1. low-density a-InGaZnO4 (ρ = 5.24 g/cm³), In atom (neighbours O at 2.01, 2.02, 2.11 and 2.12 Å; nearest metal Ga at 3.24 Å; 2.64 Å from the defect) at interstitial H (charge +1; as a hydroxyl; nearest metals Zn at 2.4 Å, In at 2.6 Å, In at 2.9 Å, In at 3.1 Å and Ga at 3.2 Å): r²SCAN ΔSCF (remark: not checked against measurements; a learned potential made the glass; without the cell's charged background, about 0.2 eV higher per unit of positive charge) In 3d core-level binding energy shift relative to the In average in the defect-free film 0.65 eV
2. amorphous oxide with a metal composition of In:Ga:Zn = 5:1:6, In atom (with a share of the trapped electrons; neighbours O at 2.10, 2.10 and 2.13 Å; nearest metal Ga at 2.59 Å; 1.78 Å from the defect) at an O vacancy (charge 0; the missing O was bonded to 2 In and 1 Ga; nearest metals Ga at 1.5 Å, In at 1.8 Å, Zn at 3.2 Å, In at 3.3 Å and Zn at 3.4 Å): r²SCAN ΔSCF (remark: not checked against measurements; a learned potential made the glass; includes a lasting rearrangement of the glass) In 3d core-level binding energy shift relative to the In average in the defect-free film -0.52 eV
3. amorphous oxide of In and Ga in the atomic ratio 1:2, In atom (with a share of the trapped electrons; neighbours O at 2.10, 2.14, 2.39 and 2.49 Å; nearest metal Ga at 2.75 Å; 1.9 Å from the defect) at an O vacancy (charge 0; the missing O was bonded to 2 In and 1 Ga; nearest metals Ga at 1.6 Å, In at 1.9 Å, In at 2.4 Å, Ga at 3.0 Å and Ga at 3.4 Å): HSE06 ΔSCF on r²SCAN geometries (remark: not checked against measurements; a learned potential made the glass) In 3d core-level binding energy shift relative to the In average in the defect-free film -0.36 eV
4. amorphous oxide with a metal composition of In:Ga:Zn = 4:1:1, In atom (with a share of the trapped electrons; neighbours O at 2.13, 2.14, 2.18 and 2.49 Å; nearest metal In at 2.82 Å; 5.17 Å from the defect) at interstitial H (charge -1; as a hydroxyl; nearest metals In at 2.4 Å, Zn at 2.5 Å, In at 2.5 Å, In at 2.8 Å and In at 2.9 Å): LAK ΔSCF on r²SCAN geometries (remark: not checked against measurements; a learned potential made the glass; metals trap two of the electrons, and in HSE06 such forms are almost never as stable as charge +1; includes a lasting rearrangement of the glass; without the cell's charged background, about 0.2 eV higher per unit of positive charge) In 3d core-level binding energy shift relative to the In average in the defect-free film -0.37 eV
5. amorphous In2O3, In atom (with a share of the trapped electrons; neighbours O at 2.08, 2.11, 2.19 and 2.45 Å; nearest metal In at 2.73 Å; 3.54 Å from the defect) at interstitial H (charge -1; as a hydroxyl; nearest metals In at 2.6 Å, In at 2.7 Å, In at 2.8 Å, In at 2.9 Å and In at 3.0 Å): HSE06 ΔSCF on r²SCAN geometries (remark: not checked against measurements; a learned potential made the glass; metals trap two of the electrons, and in HSE06 such forms are almost never as stable as charge +1; includes a lasting rearrangement of the glass; without the cell's charged background, about 0.2 eV higher per unit of positive charge) In 3d core-level binding energy shift relative to the In average in the defect-free film -0.05 eV
6. amorphous oxide with a metal composition of In:Ga:Zn = 10:1:1, In atom (neighbours O at 2.15, 2.18, 2.20, 2.20, 2.28 and 2.32 Å; nearest metal In at 3.18 Å; 3.63 Å from the defect) at interstitial H (charge +1; as a hydroxyl; nearest metals In at 2.5 Å, In at 2.6 Å, In at 2.6 Å, In at 2.9 Å and In at 3.1 Å): LAK ΔSCF on r²SCAN geometries (remark: not checked against measurements; a learned potential made the glass; without the cell's charged background, about 0.2 eV higher per unit of positive charge) In 3d core-level binding energy shift relative to the In average in the defect-free film -0.07 eV
7. amorphous In-Ga-Zn oxide (In:Ga:Zn = 4:2:3), In atom (with a share of the trapped electrons; neighbours O at 2.10, 2.18, 2.21 and 2.22 Å; nearest metal Ga at 2.91 Å; 4.66 Å from the defect) at interstitial H (charge -1; as a hydroxyl; nearest metals Ga at 2.4 Å, Zn at 2.5 Å, Ga at 2.8 Å, Ga at 2.9 Å and In at 3.0 Å): LAK ΔSCF on r²SCAN geometries (remark: not checked against measurements; a learned potential made the glass; it may ionize in a larger cell; metals trap two of the electrons, and in HSE06 such forms are almost never as stable as charge +1; includes a lasting rearrangement of the glass; without the cell's charged background, about 0.2 eV higher per unit of positive charge) In 3d core-level binding energy shift relative to the In average in the defect-free film -0.65 eV
8. amorphous In-Ga oxide (In:Ga = 3:1), In atom (neighbours O at 2.09, 2.15, 2.17, 2.24 and 2.39 Å; H at 1.82 Å; nearest metal In at 3.20 Å; 1.82 Å from the defect) at interstitial H (charge -1; as H on metal; nearest metals In at 1.8 Å, In at 1.9 Å, Ga at 2.8 Å, Ga at 3.0 Å and Ga at 3.7 Å): HSE06 ΔSCF on r²SCAN geometries (remark: not checked against measurements; a learned potential made the glass; usually not the lowest form at this charge; without the cell's charged background, about 0.2 eV higher per unit of positive charge) In 3d core-level binding energy shift relative to the In average in the defect-free film -0.47 eV
9. amorphous oxide of In and Zn in the atomic ratio 5:1, nearest metal to an H on metal at interstitial H (charge -1): HSE06 ΔSCF on r²SCAN geometries (remark: not checked against measurements; a learned potential made the glass; without the cell's charged background, about 0.2 eV higher per unit of positive charge; some sites include a lasting rearrangement of the glass; most sites probably have a lower form) mean In 3d core-level binding-energy shift over 7 In sites (relative to the In mean in the defect-free film) -0.23 eV, In 3d binding energy minus its mean value in the defect-free film (minimum over 7 In sites) -0.80 eV, highest In 3d core-level shift among 7 In sites, relative to the mean In 3d binding energy of the defect-free film 0.21 eV, ΔBE(In 3d) vs. the defect-free film's In mean, avg. of the 3 sites bonded to 4 O + 1 H -0.31 eV, ΔBE(In 3d) vs. the defect-free film's In mean, avg. of the 4 sites bonded to 5 O + 1 H -0.17 eV
10. amorphous oxide with a metal composition of In:Ga:Zn = 2:1:1, In atom (neighbours O at 2.14, 2.14, 2.24, 2.27, 2.32 and 2.56 Å; nearest metal Ga at 3.10 Å; 1.98 Å from the defect) at an O vacancy (charge +2; the missing O was bonded to 1 In and 2 Ga; nearest metals In at 2.0 Å, Ga at 2.6 Å, Ga at 2.7 Å, Zn at 3.1 Å and Zn at 3.3 Å): r²SCAN ΔSCF (remark: not checked against measurements; a learned potential made the glass; without the cell's charged background, about 0.2 eV higher per unit of positive charge) In 3d core-level binding energy shift relative to the In average in the defect-free film 0.66 eV
11. amorphous oxide with a metal composition of In:Ga:Zn = 2:1:2, In atom (with a share of the trapped electrons; neighbours O at 2.14, 2.28 and 2.50 Å; nearest metal Zn at 2.94 Å; 2.51 Å from the defect) at an O vacancy holding one H (charge -1; as H on metal; the missing O was bonded to 1 In, 1 Ga and 1 Zn; nearest metals Ga at 1.8 Å, Zn at 2.0 Å, In at 2.5 Å, Zn at 3.0 Å and Zn at 3.3 Å): r²SCAN ΔSCF (remark: not checked against measurements; a learned potential made the glass; it may ionize in a larger cell; metals trap two of the electrons, and in HSE06 such forms are almost never as stable as charge +1; includes a lasting rearrangement of the glass; without the cell's charged background, about 0.2 eV higher per unit of positive charge) In 3d core-level binding energy shift relative to the In average in the defect-free film -0.62 eV
12. amorphous oxide of In and Ga in the atomic ratio 1:1, In atom (with a share of the trapped electrons; neighbours O at 2.08, 2.11 and 2.26 Å; nearest metal Ga at 2.65 Å; 3.22 Å from the defect) at interstitial H (charge -1; as a hydroxyl; nearest metals Ga at 2.5 Å, Ga at 2.5 Å, Ga at 2.5 Å, In at 2.5 Å and Ga at 3.1 Å): r²SCAN ΔSCF (remark: not checked against measurements; a learned potential made the glass; metals trap two of the electrons, and in HSE06 such forms are almost never as stable as charge +1; includes a lasting rearrangement of the glass; without the cell's charged background, about 0.2 eV higher per unit of positive charge) In 3d core-level binding energy shift relative to the In average in the defect-free film -0.33 eV
13. amorphous oxide with a metal composition of In:Ga:Zn = 3:1:2, In atom (neighbours O at 2.09, 2.12, 2.15, 2.20 and 2.32 Å; nearest metal Zn at 2.86 Å; 3.5 Å from the defect) at interstitial H (charge +1; as a hydroxyl; nearest metals Zn at 2.3 Å, Zn at 2.5 Å, Zn at 2.5 Å, In at 2.6 Å and In at 2.7 Å): r²SCAN ΔSCF (remark: not checked against measurements; a learned potential made the glass; without the cell's charged background, about 0.2 eV higher per unit of positive charge) In 3d core-level binding energy shift relative to the In average in the defect-free film 0.22 eV
14. amorphous oxide with a metal composition of In:Ga:Zn = 1:3:2, In atom (neighbours O at 2.12, 2.15, 2.16, 2.24, 2.29 and 2.32 Å; nearest metal Ga at 3.02 Å; 2.46 Å from the defect) at interstitial H (charge +1; as a hydroxyl; nearest metals Zn at 2.4 Å, In at 2.5 Å, In at 2.8 Å, Ga at 2.9 Å and Zn at 2.9 Å): r²SCAN ΔSCF (remark: not checked against measurements; a learned potential made the glass; without the cell's charged background, about 0.2 eV higher per unit of positive charge) In 3d core-level binding energy shift relative to the In average in the defect-free film 0.25 eV